## tetragonal Sc8Fe3RuPd4 intermetallic [I4/mmm]
TM results
remark: doubtful: it includes the strain energy of another functional's geometry
ΔH_mix relative to Sc2RuPd (P4/mmm) and Sc2FePd (P4/mmm): 3.356 meV/atom

## tetragonal Sc4FeRuPd2 intermetallic [P4/mmm]
SevenNet-0 (machine-learned potential) results
ΔH_mix relative to Sc2RuPd (P4/mmm) and Sc2FePd (P4/mmm): 3.173 meV/atom